Computed values

HSE predicts that tin triphosphide (space group Pmm2) (in the SnAs₃ lattice) has a calculated band gap of 0.00 eV.
HSE gives ZrWN (space group Imma) a calculated band gap of 0.00 eV.
HSE12 gives SnGe₂ (space group P3̄m1) ((0001) plane strained biaxially by +0.5%) a calculated band gap of 0.00 eV.
HSE gives Zn3SiGe2P6 (space group C2) a calculated band gap of 1.12 eV.